DFT results

- tetragonal perovskite strontium tin oxide, +3% equibiaxial strain in (001): hybrid DFT (HSE06) a-axis lattice constant 5.846 angstrom, lattice parameter c 8.066 angstrom, mass per unit volume 6.128 g/cm^3, mean NN distance 2.174 angstrom, minimum first-shell distance around O 2.017 angstrom, first-shell O bond distance (max.) 2.099 angstrom; vs expt.: unstrained SrSnO3 (orthorhombic, Pnma): density = 6.56 g/cm³ (powder, X-ray density)
- intermetallic Mn2Pt3Ni2 (#8): DFT (PBEsol) mean density of states in a window of roughly ±0.2 eV centred on EF 1.345 states/eV per atom, spin polarisation in the vicinity of the Fermi level 7.40 %, max. atomic spin moment ms 3.356 μB